DFT results

compound, theory, remark, log10 kf(200 °C) in s⁻¹, log10 kf(300 °C) in s⁻¹, log10 kf(400 °C) in s⁻¹, "log10 of the reverse rate coefficient in s⁻¹ per surface site at 300 °C, for unit coverages of the reacting species"
CH2CH(CH)O(a) → CH2CH(C)O(a) + H(a) on the Mo(111) facet, harmonic transition-state theory on rev-vdW-DF2, this method missed its lab check on barriers, 11.5, 11.7, 11.9, 4.4
the reaction NBN* → BN* + N* on Ru(10-15), harmonic transition-state theory on RPBE//rev-vdW-DF2, "the barrier may be too low, as DFT didn't follow the whole path", 1.8, 3.7, 5.1, -2.1